ordered W<sub>0.5</sub>Mo<sub>0.5</sub>Se<sub>0.5</sub>Te<sub>1.5</sub> (space group P3m1, #156), shear strain of +0.75% between the [11-20] and [1-100] directions / rev-vdW-DF2 / strain energy per atom: 0.230 meV atom⁻¹ / τ: 0.417 GPa
Pt<sub>3</sub>NiGeSi<sub>3</sub> (space group Pm, #6) / PET-OMat-S (machine-learned potential) / formation energy per atom: -0.55 eV per atom
Ag3Sb (space group Pmmn), +3% biaxial strain in the (010) plane, other dimensions held / GGA-PBEsol / DOS within ~0.2 eV of E<sub>F</sub>: 0.247 states/eV per atom / strain energy per atom: 19.97 meV atom⁻¹ / average in-plane normal stress (+ tensile, − compressive): 5.258 GPa
SrPbTi<sub>2</sub>O<sub>6</sub> (space group P4/mmm, #123), biaxial ε<sub>∥</sub> = -2%, (001) plane / LDA (remark: doubtful) / m<sub>e</sub>*: 0.59 m_e
NbWS4 (space group Cm) / GFN1-xTB (tight binding) / DOS within ~0.2 eV of E<sub>F</sub>: 0.711 states/eV per atom
ordered GaTe<sub>0.25</sub>Se<sub>0.5</sub>S<sub>0.25</sub> (space group R3m, #160), biaxial ε<sub>∥</sub> = +2.4%, (0001) plane / PBE+D3(BJ) / cell volume per atom: 25.8 A^3/atom
BePbSTe (space group R3m), +2.4% uniaxial strain along [11-20] / vdW-DF-cx (remark: doubtful) / DOS within ~0.2 eV of E<sub>F</sub>: 0.268 states/eV per atom
YNbO<sub>4</sub> (yttrium niobate) (space group P2<sub>1</sub>/c, #14) / GGA-PBEsol (remark: doubtful) / m<sub>e</sub>*: 0.66 m_e